MgBeGe2P4 (#82), under biaxial strain of -1% in the (110) plane; MS2; theoretical band gap: 1.6 eV
Y2O2Se (I4/mmm); revTPSS; theoretical band gap: 2.2 eV
GaAl2B2Sb5 (#160); r²SCAN0; theoretical band gap: 1.0 eV
K2HfF4BrCl (#8); HSE06; theoretical band gap: 6.7 eV
ordered K0.5Rb0.5GaF3 (#1); DD-RSH-CAM; theoretical band gap: 9.1 eV
ordered ZnS0.5Te0.5 (#160); DD-r²SCANH; theoretical band gap: 1.6 eV [experiment: ZnS0.5Te0.5 (alloy): band gap = 2.36 eV]
SO3 (#14), (001)-plane biaxial strain: +2.25%, cell clamped out of plane; r²SCAN+rVV10; theoretical band gap: 6.1 eV
B4PAs2Sb (#25); HSE06; theoretical band gap: 1.3 eV
WS2 (R-3m); optB88-vdW; theoretical band gap: 0.0 eV [experiment: WS2 (2H): band gap = 1.4 eV (indirect, bulk)]
ordered Ag2Te0.5Se0.5 (#99); M06-SX; theoretical band gap: 0.9 eV
Ca2Rh3Cu (#166); MGGAC; theoretical band gap: 0.0 eV
BaAg2SnO4 (#23); HISS; theoretical band gap: 1.7 eV